DFT results

AlPO4 (P63mc)
functional: DFT (r2SCAN)
valence-band hole effective mass within the ab plane: 2.5 m_0
hole effective mass along [001]: 2.3 m_0

SrPdZnSi2 (I-4m2)
functional: DFT (r2SCAN)
elastic constant C11: 158 GPa
elastic constant C12: 43.7 GPa
elastic constant C13: 66.2 GPa
elastic constant C33: 165 GPa
elastic constant C44: 64.3 GPa
elastic constant C66: 41.8 GPa

Tl2SeO4 (P212121)
functional: DFT (r2SCAN)
bulk-to-shear modulus ratio: 2.66
longitudinal sound velocity v_L: 2.35 km/s
transverse acoustic velocity: 1.17 km/s
Debye sound velocity v_D: 1.32 km/s
Debye temperature T_D: 147 K
theoretical minimum κ_L: 0.37 W m-1 K-1

Fe2As3 (R-3c)
functional: DFT (r2SCAN)
average QTAIM charge of Fe: 0.39 e
average QTAIM charge of As: -0.26 e

ScHfPt4Al2 (P-6m2)
functional: DFT (r2SCAN)
reflection dip wavelength λ_dip: 520 nm
R at the reflectance dip: 36 %

Sc4MgIn5 (P4/mmm)
functional: DFT (r2SCAN)
optical dielectric constant (real part, 633 nm): 3.8
imaginary permittivity ε″ at 633 nm: 21

Y5O4(TeO3)2Cl3 (C2/m)
functional: DFT (r2SCAN)
CBM effective mass: 1.20 m_0

Co(IO3)2·4H2O (P21/c)
functional: hybrid DFT (HSE06)
calculated band gap E_g: 4.20 eV

Pd8GeAs2 (C2/m)
functional: DFT (r2SCAN)
ρλ along the worst axis: 21.1 ×10⁻¹⁶ Ω m²

Zn3Al4 (C2/m)
functional: DFT (r2SCAN)
imaginary part of the interband dielectric function at 0.5 eV: 204
imaginary part of the interband dielectric function at 0.75 eV: 128
imaginary part of the interband dielectric function at 1 eV: 73
imaginary part of the interband dielectric function at 1.25 eV: 53
imaginary part of the interband dielectric function at 1.5 eV: 42
imaginary part of the interband dielectric function at 2 eV: 23

CaCTeO5 (Pbca)
functional: DFT (r2SCAN)
m_e* along a: 1.1 m_0
conduction-band effective mass along c: 2.6 m_0
electron effective mass along [010]: 3.3 m_0

BaLaTe4 (C2/m)
functional: r²SCAN+rVV10
remark: metallic, and in good metals electrons carry most of the heat
bulk-to-shear modulus ratio: 1.99
longitudinal sound velocity v_L: 3.20 km/s
transverse acoustic velocity: 1.76 km/s
Debye sound velocity v_D: 1.96 km/s
Debye temperature T_D: 177 K
theoretical minimum κ_L: 0.34 W m-1 K-1